Computed values

substrate-free HfO2 film with a thickness of 6 cation layers, cut parallel to the (100) plane of the polar Pca21 crystal, bare slab, polar direction along c
functional: HSE06 on r2SCAN+rVV10 geometries
remark: not checked against measurements; the k-mesh can miss a band edge
EA (bulk band edge, mean of both faces): 2.64 eV